Simulation summary

In the lab, CoFe (CuZn type, Pm-3m) shows an ordered moment of 3 μB (for Fe, ordered state). According to DFT (PBEsol), CoFe (space group Pmm2) has a density of states within about 0.2 eV of the Fermi energy of 0.924 states/eV per atom, a spin polarisation of the electronic states near the Fermi level of -62.04 % and a largest local magnetic moment (spin contribution) of 2.593 μ_B.
According to MACE-MPA-0 (machine-learned potential), Ca3SnSe4 (space group Pmmm) has a GH of 27.83 GPa, a Young's modulus E in the Hill approximation of 69.56 GPa, a polycrystalline Poisson's ratio ν (Hill average) of 0.250, a longitudinal sound speed in the polycrystalline material of 4.435 km s⁻¹, a transverse acoustic velocity vT in polycrystalline form of 2.562 km s⁻¹ and a ΘD (elastic) of 281.7 K.